DFT results

isolated neutral Sr–Y atom pair, for the lowest-energy unrestricted determinant found
functional: scalar-relativistic ωB97M-V
remark: unlike r2SCAN's
net unpaired electron count at an internuclear distance of 2 Å: 1
net unpaired electron count at an internuclear distance of 2.2 Å: 1
net unpaired electron count at an internuclear distance of 2.8 Å: 3
net unpaired electron count at an internuclear distance of 3 Å: 3

isolated neutral C–Fe atom pair, for the lowest-energy unrestricted determinant found
functional: scalar-relativistic Hartree-Fock
remark: unlike r2SCAN's
net unpaired electron count at an internuclear distance of 0.8 Å: 2

isolated neutral Al–Kr atom pair, for the lowest-energy unrestricted determinant found
functional: scalar-relativistic LDA
remark: unlike r2SCAN's
net unpaired electron count at an internuclear distance of 0.5 Å: 1

isolated neutral Si–Sr atom pair, for the lowest-energy unrestricted determinant found
functional: scalar-relativistic r2SCAN
remark: spin-contaminated, so the true ground state's may differ
net unpaired electron count at an internuclear distance of 2.4 Å: 2
net unpaired electron count at an internuclear distance of 2.6 Å: 2

isolated neutral Sc–In atom pair, for the lowest-energy unrestricted determinant found
functional: scalar-relativistic r2SCAN
remark: spin-contaminated, so the true ground state's may differ
net unpaired electron count at an internuclear distance of 2.4 Å: 2
net unpaired electron count at an internuclear distance of 2.6 Å: 2

isolated neutral As–Hf atom pair, for the lowest-energy unrestricted determinant found
functional: scalar-relativistic r2SCAN
net unpaired electron count at an internuclear distance of 2 Å: 1
net unpaired electron count at an internuclear distance of 2.2 Å: 1

an isolated pair of neutral Be and Nb atoms, lowest electronic state found, spin-unrestricted
functional: scalar-relativistic r2SCAN
net unpaired electron count at an internuclear distance of 0.8 Å: 1
net unpaired electron count at an internuclear distance of 0.9 Å: 1
net unpaired electron count at an internuclear distance of 1 Å: 1
net unpaired electron count at an internuclear distance of 1.1 Å: 1
net unpaired electron count at an internuclear distance of 1.2 Å: 1
net unpaired electron count at an internuclear distance of 1.3 Å: 1

isolated neutral Ar–Cd atom pair, for the lowest-energy unrestricted determinant found
functional: scalar-relativistic r2SCAN
remark: the basis may hold a barely bound electron too tightly; spin-contaminated, so the true ground state's may differ
net unpaired electron count at an internuclear distance of 0.45 Å: 0.00

an isolated pair of neutral Kr and La atoms, lowest electronic state found, spin-unrestricted
functional: scalar-relativistic r2SCAN
net unpaired electron count at an internuclear distance of 0.8 Å: 1
net unpaired electron count at an internuclear distance of 0.9 Å: 1
net unpaired electron count at an internuclear distance of 1 Å: 1
net unpaired electron count at an internuclear distance of 1.1 Å: 1
net unpaired electron count at an internuclear distance of 1.2 Å: 3
net unpaired electron count at an internuclear distance of 1.3 Å: 1

an isolated pair of neutral Li and Re atoms, lowest electronic state found, spin-unrestricted
functional: scalar-relativistic r2SCAN
net unpaired electron count at an internuclear distance of 1.1 Å: 2
net unpaired electron count at an internuclear distance of 1.2 Å: 2
net unpaired electron count at an internuclear distance of 1.3 Å: 2
net unpaired electron count at an internuclear distance of 1.6 Å: 4
net unpaired electron count at an internuclear distance of 1.8 Å: 4
net unpaired electron count at an internuclear distance of 2 Å: 4

isolated neutral Be–Y atom pair, for the lowest-energy unrestricted determinant found
functional: scalar-relativistic PBE0
remark: unlike r2SCAN's
net unpaired electron count at an internuclear distance of 1.8 Å: 3

isolated neutral Sr–Bi atom pair, for the lowest-energy unrestricted determinant found
functional: scalar-relativistic r2SCAN
remark: spin-contaminated, so the true ground state's may differ
net unpaired electron count at an internuclear distance of 0.5 Å: 5

isolated neutral Zn–Y atom pair, for the lowest-energy unrestricted determinant found
functional: scalar-relativistic ωB97M-V
remark: unlike r2SCAN's
net unpaired electron count at an internuclear distance of 2.6 Å: 1

isolated neutral Ne–Ca atom pair, for the lowest-energy unrestricted determinant found
functional: scalar-relativistic r2SCAN
net unpaired electron count at an internuclear distance of 0.4 Å: 2
net unpaired electron count at an internuclear distance of 0.45 Å: 2
net unpaired electron count at an internuclear distance of 0.6 Å: 2
net unpaired electron count at an internuclear distance of 0.7 Å: 2
net unpaired electron count at an internuclear distance of 0.8 Å: 2
net unpaired electron count at an internuclear distance of 0.9 Å: 0.00

isolated neutral Ti–Co atom pair, for the lowest-energy unrestricted determinant found
functional: scalar-relativistic Hartree-Fock
remark: unlike r2SCAN's
net unpaired electron count at an internuclear distance of 0.5 Å: 3

isolated neutral Li–Ar atom pair, for the lowest-energy unrestricted determinant found
functional: scalar-relativistic MP2
remark: unlike r2SCAN's
net unpaired electron count at an internuclear distance of 0.05 Å: 1
net unpaired electron count at an internuclear distance of 0.07 Å: 1
net unpaired electron count at an internuclear distance of 0.125 Å: 1